Computed values

Q: What does rev-vdW-DF2 give for CH₂C(CH₂)CHO* → CH₂C(CH₂)CO* + H* on Ru(0001) (remark: not checked against measurements)?
A: The reaction energy with each species adsorbed separately is -0.18 eV.

Task: estimate the r2SCAN+rVV10//rev-vdW-DF2 result for BHN(CH₃)₂* → BN(CH₃)₂* + H* on Mo(321) (remark: not checked against measurements).
Answer: reaction energy with each species adsorbed separately -0.43 eV

Q: What does r2SCAN+rVV10 give for the reaction F* + aniline → NHPh* + HF on amorphous SiO₂ slab terminated by 4.1 F per nm² (surface cell area 1.45 nm²) (remark: not checked against measurements; one patch of a glass that a learned potential made; the slab has a lower form)?
A: The E(adsorbed products) − E(separated reactants) is 0.41 eV, the reaction energy from the separated reactants to the separated products is 0.78 eV, the overall energy change from isolated reactants to isolated products (with annealing of the surface) is 0.66 eV and the by-product desorption energy is 0.37 eV.

Task: estimate the RPBE//rev-vdW-DF2 result for the reaction N2H4* → 2 NH2* on Rh(111) (remark: not checked against measurements).
Answer: reaction energy with each species adsorbed separately -1.26 eV

Task: estimate the HSE06-D3(BJ)//r2SCAN+rVV10 result for the reaction MoOF4 → MoOF3* + F* on amorphous Ta2O5 with 4.7 OH per nm² (1.27 nm² cell) (remark: not checked against measurements; one patch of a glass that a learned potential made; the slab has a lower form).
Answer: E(adsorbed products) − E(separated reactants) -1.13 eV